Simulation summary

Task: estimate the a mean-field microkinetic model on r²SCAN+rVV10//rev-vdW-DF2 (worse than guessing on published processes) result for thermal atomic layer deposition of iridium on the Ir(111) surface with [Ir(C2H4)2(acac)] followed by HI and then H2 (doses: 10 Pa for 2 s then 100 Pa for 10 s then 100 Pa for 10 s, with 5 s purges, acac: acetylacetonate) (remark: this model missed its lab check; the model has no sink for the precursor's carbon, so any that stays limits growth; no sign that the precursor is stable).
Answer: upper bound of the ALD temperature window, 50–400 °C scan 400 °C

Task: estimate the a mean-field microkinetic model on r²SCAN+rVV10//rev-vdW-DF2 (worse than guessing on published processes) result for thermal ALD of Ru on Ru(0001) from Ru(cymene)(tmm), then O3, then H2 (doses: 10 Pa for 2 s then 100 Pa for 10 s then 100 Pa for 10 s, with 5 s purges, cymene: p-cymene, tmm: trimethylenemethane) (remark: this model missed its lab check; the model has no sink for the precursor's carbon, so any that stays limits growth; no sign that the precursor is stable).
Answer: upper bound of the ALD temperature window, 50–400 °C scan 400 °C

Task: estimate the a mean-field microkinetic model on RPBE//rev-vdW-DF2 (worse than guessing on published processes) result for thermal ALD of Rh on Rh(211) from [RhCl(PF3)2]2, then NH3 (doses: 10 Pa for 2 s then 100 Pa for 10 s, with 5 s purges) (remark: this model missed its lab check; every site acts as a step edge in the model).
Answer: upper bound of the ALD temperature window, 50–400 °C scan 300 °C